ferroelectric t-PbZr0.5Ti0.5O3(001) (P4mm) between (001)-oriented vanadium plates with no voltage across them, 16 cation planes thick, ending in (Zr,Ti)O2 below and PbO above, ordered alloy, bcc V strained to fit the film, single domain by LDA on r2SCAN+rVV10 geometries (remark: not checked against measurements; the electrode is strained by up to 5.3%; a band edge is near the Fermi level in r2SCAN+rVV10, so carriers may spill into the film; an interface reacted; carriers spilled into the film in r2SCAN+rVV10, so barriers and fields reflect a pinned band edge, not the interface) => difference between the polarities in the two interfaces' mean electron barrier (polarized up minus down) -0.08 eV
shorted metal-ferroelectric-metal structure of Pca2_1 Hf0.5Zr0.5O2(001) with W(110) as top and bottom electrodes, monodomain film of 8 cation planes, chemically ordered, abrupt contacts, mismatch taken up by straining the bcc W, cubic fluorite as the zero of P, top interface decorated with 1/2 extra F per cation in the topmost plane by LDA on r2SCAN+rVV10 geometries (remark: not checked against measurements) => difference between the polarities in the two interfaces' mean electron barrier (polarized up minus down) 0.16 eV
shorted metal-ferroelectric-metal structure of Pca2_1 Hf0.5Zr0.5O2(111) with Ru(0001) as top and bottom electrodes, 6 cation planes thick, ordered alloy, hcp Ru strained to fit the film, abrupt single-domain model, polarization counted from cubic fluorite, with Zr in place of all the outermost cations at its top interface by LDA on r2SCAN+rVV10 geometries (remark: not checked against measurements) => difference between the polarities in the two interfaces' mean electron barrier (polarized up minus down) 0.03 eV, energy difference between the polarities (polarized up minus down) -0.03 J/m²
(001)-oriented polar orthorhombic Hf0.5Zr0.5O2 (space group Pca2_1) between short-circuited tantalum-terminated TaN(111) electrodes, 8 cation planes thick, ordered alloy, rock-salt TaN strained to fit the film, abrupt single-domain model, polarization counted from cubic fluorite, with 1/2 O removed and 1/2 F added for each outermost cation at its top interface by r2SCAN+rVV10 (remark: not checked against measurements; an electrode reconstructed) => difference between the polarities in the two interfaces' mean electron barrier (polarized up minus down) -0.27 eV, energy difference between the polarities (polarized up minus down) -0.40 J/m², voltage on the top electrode that makes both polarities equally stable (to first order) 0.33 V
a shorted capacitor of polar (Pca21) Hf0.5Zr0.5O2 (001) between O-ended RuO2(100) electrodes, 8 cation planes thick, ordered alloy, rutile RuO2 strained to fit the film, abrupt single-domain model, polarization counted from cubic fluorite, with 1/2 O added and 1/2 H added for each outermost cation at its top interface by r2SCAN+rVV10 (remark: not checked against measurements; sensitive to spin) => difference between the polarities in the two interfaces' mean electron barrier (polarized up minus down) 0.77 eV
shorted capacitor of wurtzite Al0.67Sc0.33N (0001) on Ti-ended TiN(111) and under W(110), 8 cation planes thick, ordered alloy with zigzag chains of the rarer cation, rock-salt TiN and bcc W strained to fit the film, abrupt single-domain model by r2SCAN+rVV10 (remark: not checked against measurements; the bottom electrode is strained by up to 5.6%) => difference between the polarities in the two interfaces' mean electron barrier (polarized up minus down) -0.33 eV, energy difference between the polarities (polarized up minus down) -1.04 J/m², voltage on the top electrode that makes both polarities equally stable (to first order) 0.46 V
Mo(110)/w-Al0.67Sc0.33N(0001)/Mo(110) capacitor in short circuit, 8 cation planes thick, ordered alloy with zigzag chains of the rarer cation, bcc Mo strained to fit the film, abrupt single-domain model, with Ru in place of the metal of the electrode's first plane at its top interface by PBEsol on r2SCAN+rVV10 geometries (remark: not checked against measurements; an electrode reconstructed) => difference between the polarities in the two interfaces' mean electron barrier (polarized up minus down) -0.24 eV, energy difference between the polarities (polarized up minus down) -0.79 J/m²
shorted metal-ferroelectric-metal structure of Pca2_1 HfO2(001) with Mo(110) as top and bottom electrodes, 8 cation planes thick, bcc Mo strained to fit the film, abrupt single-domain model, polarization counted from cubic fluorite, with 1/2 O removed and 1/2 N added for each outermost cation at its top interface by RPBE on r2SCAN+rVV10 geometries (remark: not checked against measurements) => difference between the polarities in the two interfaces' mean electron barrier (polarized up minus down) -0.52 eV, energy difference between the polarities (polarized up minus down) 0.10 J/m²
shorted capacitor of polar (Pca21) Hf0.5Zr0.5O2 (001) on Ti-ended TiN(111) and under Ir(111), 8 cation planes thick, ordered alloy, rock-salt TiN and fcc Ir strained to fit the film, abrupt single-domain model, polarization counted from cubic fluorite by RPBE on r2SCAN+rVV10 geometries (remark: not checked against measurements; the top electrode is strained by up to 6.9%) => difference between the polarities in the two interfaces' mean electron barrier (polarized up minus down) 0.71 eV, energy difference between the polarities (polarized up minus down) -1.61 J/m²
shorted metal-ferroelectric-metal structure of Pca2_1 ZrO2(001) with W(110) as top and bottom electrodes, 8 cation planes thick, bcc W strained to fit the film, abrupt single-domain model, polarization counted from cubic fluorite, with 1/2 O removed for each outermost cation at its top interface by LDA on r2SCAN+rVV10 geometries (remark: not checked against measurements) => difference between the polarities in the two interfaces' mean electron barrier (polarized up minus down) -0.18 eV, energy difference between the polarities (polarized up minus down) 0.18 J/m²
(001)-oriented polar orthorhombic Hf0.5Zr0.5O2 (space group Pca2_1) between short-circuited titanium-terminated TiN(111) electrodes, 8 cation planes thick, ordered alloy, rock-salt TiN strained to fit the film, abrupt single-domain model, polarization counted from cubic fluorite, with Pt in place of the metal of the electrode's first plane at its top interface by LDA on r2SCAN+rVV10 geometries (remark: not checked against measurements; an electrode reconstructed) => difference between the polarities in the two interfaces' mean electron barrier (polarized up minus down) 0.34 eV, energy difference between the polarities (polarized up minus down) -2.05 J/m²
CoSi2(001)/Pca2_1-Hf0.5Zr0.5O2(001)/CoSi2(001) junction in short circuit with Si termination of both electrodes, 8 cation planes thick, ordered alloy, fluorite-type CoSi2 strained to fit the film, abrupt single-domain model, polarization counted from cubic fluorite, with 1/2 O removed and 1/2 N added for each outermost cation at its top interface by PBEsol on r2SCAN+rVV10 geometries (remark: not checked against measurements; the electrode is strained by up to 5.1%) => difference between the polarities in the two interfaces' mean electron barrier (polarized up minus down) 0.27 eV, energy difference between the polarities (polarized up minus down) 0.14 J/m²
short-circuited metal-ferroelectric-metal capacitor with (001)-oriented Pca21 Hf0.5Zr0.5O2 and RuAl(110) electrodes, 8 cation planes thick, ordered alloy, CsCl-type RuAl strained to fit the film, abrupt single-domain model, polarization counted from cubic fluorite, with 1/2 N added for each outermost cation at its top interface by PBEsol on r2SCAN+rVV10 geometries (remark: not checked against measurements) => difference between the polarities in the two interfaces' mean electron barrier (polarized up minus down) -0.17 eV, energy difference between the polarities (polarized up minus down) -0.33 J/m²
shorted Pt(111)/w-Al0.67Sc0.33N(0001)/Pd(111) stack, listed bottom/film/top, 8 cation planes thick, ordered alloy with zigzag chains of the rarer cation, fcc Pt and fcc Pd strained to fit the film, abrupt single-domain model by r2SCAN+rVV10 (remark: not checked against measurements) => difference between the polarities in the two interfaces' mean electron barrier (polarized up minus down) -0.29 eV, energy difference between the polarities (polarized up minus down) 0.17 J/m², voltage on the top electrode that makes both polarities equally stable (to first order) -0.08 V
a shorted capacitor of polar (Pca21) HfO2 (111) between Ru(0001) electrodes, 6 cation planes thick, hcp Ru strained to fit the film, abrupt single-domain model, polarization counted from cubic fluorite, with 1/2 O removed and 1/2 F added for each outermost cation at its top interface by PBEsol on r2SCAN+rVV10 geometries (remark: not checked against measurements) => difference between the polarities in the two interfaces' mean electron barrier (polarized up minus down) 0.03 eV, energy difference between the polarities (polarized up minus down) -0.09 J/m²
shorted Hf0.5Zr0.5O2-based FeCAP (Pca21 phase, (111) orientation) with Pt(111) electrodes, 6 cation planes thick, ordered alloy, fcc Pt strained to fit the film, abrupt single-domain model, polarization counted from cubic fluorite, with 1 O added for each outermost cation at its top interface by PBEsol on r2SCAN+rVV10 geometries (remark: not checked against measurements; an electrode reconstructed) => difference between the polarities in the two interfaces' mean electron barrier (polarized up minus down) 0.22 eV
shorted Hf0.5Zr0.5O2-based FeCAP (Pca21 phase, (111) orientation) with Ir(111) electrodes, 6 cation planes thick, ordered alloy, fcc Ir strained to fit the film, abrupt single-domain model, polarization counted from cubic fluorite, with 1/2 N added for each outermost cation at its top interface by TASK on r2SCAN+rVV10 geometries (remark: not checked against measurements) => difference between the polarities in the two interfaces' mean electron barrier (polarized up minus down) -0.39 eV
wurtzite Al0.67Sc0.33N(0001) grown on Mo(110) and capped with Al(111), under short-circuit conditions, 8 cation planes thick, ordered alloy with zigzag chains of the rarer cation, bcc Mo and fcc Al strained to fit the film, abrupt single-domain model by RPBE on r2SCAN+rVV10 geometries (remark: not checked against measurements; an electrode reconstructed) => difference between the polarities in the two interfaces' mean electron barrier (polarized up minus down) -0.18 eV, energy difference between the polarities (polarized up minus down) 0.31 J/m²